First-principles data

[LAK ΔSCF on r²SCAN geometries] amorphous InGaZnO4 of low density (4.75 g/cm³), O atom (neighbours Ga at 1.79 Å (which has 4 O), Ga at 1.80 Å (3 O); 2.81 Å from the defect) at an O vacancy holding one H (charge -1; as H on metal; the missing O was bonded to 2 In, 1 Ga and 1 Zn; nearest metals Ga at 1.7 Å, Zn at 2.6 Å, In at 2.6 Å, In at 3.0 Å and Zn at 3.4 Å) (remark: not checked against measurements; a learned potential made the glass; it may ionize in a larger cell; metals trap two of the electrons, and in HSE06 such forms are almost never as stable as charge +1; includes a lasting rearrangement of the glass; without the cell's charged background, about 0.2 eV higher per unit of positive charge): O 1s XPS binding energy shift vs. the mean over O atoms in the defect-free film = -0.59 eV
[HSE06 ΔSCF on r²SCAN geometries] low quartz (silica), nearest-neighbor F_O–P_Si pair, charge 0, atom: O with 1 P at 1.60 Å and 1 Si at 1.61 Å, 1.5 Å from the defect (remark: such values missed their lab check): O 1s binding energy shift with respect to the pristine bulk = -0.12 eV